At the r²SCAN level, YMg4Ni2 (space group P42/mnm) shows a 4d-projected local density of states at the Fermi level per eV per yttrium atom of 1.14 and a 3d-projected local density of states at the Fermi level per eV per nickel atom of 0.44. At the r²SCAN level, CoNi3 (space group P63/mmc) shows a 3d-projected local density of states at the Fermi level per eV per cobalt atom of 1.23 and a 3d-projected local density of states at the Fermi level per eV per nickel atom of 1.18. According to r²SCAN, Zr5CoPb3 (space group P63/mcm) has a 4d-projected local density of states at the Fermi level per eV per zirconium atom of 1.14, a 3d-projected local density of states at the Fermi level per eV per cobalt atom of 0.77, a 6s-projected local density of states at the Fermi level per eV per lead atom of 0.013 and a 6p-projected local density of states at the Fermi level per eV per lead atom of 0.17. According to r²SCAN, Ca2Ni4RhSb3 (space group P-4m2) has a 3d-projected local density of states at the Fermi level per eV per calcium atom of 0.30, a 3d-projected local density of states at the Fermi level per eV per nickel atom of 0.94, a 4d-projected local density of states at the Fermi level per eV per rhodium atom of 1.55, a 5s-projected local density of states at the Fermi level per eV per antimony atom of 0.041 and a 5p-projected local density of states at the Fermi level per eV per antimony atom of 0.45. According to r²SCAN, Hf4SnC2Sb (space group P-6m2) has a 5d-projected local density of states at the Fermi level per eV per hafnium atom of 0.54, a 5s-projected local density of states at the Fermi level per eV per tin atom of 0.040, a 5p-projected local density of states at the Fermi level per eV per tin atom of 0.29, a 2p-projected local density of states at the Fermi level per eV per carbon atom of 0.088, a 5s-projected local density of states at the Fermi level per eV per antimony atom of 0.029 and a 5p-projected local density of states at the Fermi level per eV per antimony atom of 0.72. At the r²SCAN level, La2MgAu4Sn (space group P-3m1) shows a 5d-projected local density of states at the Fermi level per eV per lanthanum atom of 1.39, a 4f-projected local density of states at the Fermi level per eV per lanthanum atom of 0.14, a 5d-projected local density of states at the Fermi level per eV per gold atom of 0.096, a 5s-projected local density of states at the Fermi level per eV per tin atom of 0.053 and a 5p-projected local density of states at the Fermi level per eV per tin atom of 0.92. At the r²SCAN level, CaMg2Zn10 (space group Fmmm) shows a 3d-projected local density of states at the Fermi level per eV per calcium atom of 0.73 and a 3d-projected local density of states at the Fermi level per eV per zinc atom of 0.006. According to r²SCAN, Ni3Rh2Cu (space group Fddd) has a 3d-projected local density of states at the Fermi level per eV per nickel atom of 0.96, a 4d-projected local density of states at the Fermi level per eV per rhodium atom of 0.87 and a 3d-projected local density of states at the Fermi level per eV per copper atom of 0.26. According to r²SCAN, NiPtZn (space group Cm) has a 3d-projected local density of states at the Fermi level per eV per nickel atom of 0.84, a 5d-projected local density of states at the Fermi level per eV per platinum atom of 0.29 and a 3d-projected local density of states at the Fermi level per eV per zinc atom of 0.011. At the r²SCAN level, Rh5Pt4Zn (space group Pmmm) shows a 4d-projected local density of states at the Fermi level per eV per rhodium atom of 1.78, a 5d-projected local density of states at the Fermi level per eV per platinum atom of 1.31 and a 3d-projected local density of states at the Fermi level per eV per zinc atom of 0.032. According to r²SCAN, RhTiRuSe4 (space group Cm) has a 4d-projected local density of states at the Fermi level per eV per rhodium atom of 0.82, a 3d-projected local density of states at the Fermi level per eV per titanium atom of 1.21, a 4d-projected local density of states at the Fermi level per eV per ruthenium atom of 0.84 and a 4p-projected local density of states at the Fermi level per eV per selenium atom of 0.20. At the r²SCAN level, La2CuAu3Ge4 (space group P-4m2) shows a 5d-projected local density of states at the Fermi level per eV per lanthanum atom of 0.50, a 4f-projected local density of states at the Fermi level per eV per lanthanum atom of 0.090, a 3d-projected local density of states at the Fermi level per eV per copper atom of 0.12, a 5d-projected local density of states at the Fermi level per eV per gold atom of 0.11, a 4s-projected local density of states at the Fermi level per eV per germanium atom of 0.035 and a 4p-projected local density of states at the Fermi level per eV per germanium atom of 0.31.